According to r2SCAN+rVV10, the 8-formula-unit KTaO3 perovskite supercell with 4 Na substituted for K (one SQS supercell, lattice and ions fully relaxed) (remark: not checked against measurements) has an E − 0.5 E(perovskite KTaO3) − 0.5 E(perovskite NaTaO3) of 78.0 meV per formula unit.